RPBE on r2SCAN+rVV10 geometries predicts that a shorted FeCAP made of (001)-oriented Pca21 ZrO2 and (111)-oriented, titanium-terminated TiN electrodes (8 cation planes thick, rock-salt TiN strained to fit the film, abrupt single-domain model, polarization counted from cubic fluorite, with 1/2 F added for each outermost cation at its top interface, polarized toward the top interface) (remark: not checked against measurements; includes any change in the interface's reconstruction) has an energy change from the stoichiometric interface (relative to F2 at 0 K, uncorrected) of -4.30 eV per F added.